First-principles data

| compound | space group | method | result |
|---|---|---|---|
| InSeTl | C2/m, #12 | PET-OMAD-S (machine-learned potential) | shear modulus (Hill average) 14.19 GPa; Young's modulus (Hill average) 36.11 GPa; Poisson's ratio (Hill average) 0.272; longitudinal speed of sound in a polycrystal 2.425 km/s; transverse speed of sound in a polycrystal 1.357 km/s; elastic Debye temperature 147.1 K |
| Ba4RhP | C2/m | MACE-MPA-0 (machine-learned potential) | shear modulus (Hill average) 4.85 GPa; Young's modulus (Hill average) 12.21 GPa; Poisson's ratio (Hill average) 0.259; longitudinal speed of sound in a polycrystal 1.944 km/s; transverse speed of sound in a polycrystal 1.109 km/s; elastic Debye temperature 101.0 K |
| Al3Se2S | C2/c | PET-MAD-S 1.6 (machine-learned potential) | shear modulus (Hill average) 36.03 GPa; Young's modulus (Hill average) 91.44 GPa; highest zone-centre vibration of the computed cell 332.8 cm⁻¹; energy relative to the Immm order 1.148 meV/atom; Poisson's ratio (Hill average) 0.269; longitudinal speed of sound in a polycrystal 5.339 km/s |
| CsScTe2 | Ama2 | PBEsol | shear modulus (Hill average) 3.26 GPa; Young's modulus (Hill average) 8.51 GPa; Poisson's ratio (Hill average) 0.303; longitudinal speed of sound in a polycrystal 1.748 km/s; transverse speed of sound in a polycrystal 0.930 km/s |